DFT results

At the GAM level, La8P3NS3 in R-3m shows a D(E) averaged from about 0.4 eV below to about 0.4 eV above EF of 1.096 states/eV per atom.